rock-salt TiN [Fm-3m, #225], point defect S_Ti by RPBE (remark: not checked against measurements) => relaxation volume 4.2 Å³, slope of the formation energy with tensile biaxial strain in the (001) plane -106 meV/%, slope of the formation energy with tensile strain under uniaxial stress along [100] -43 meV/%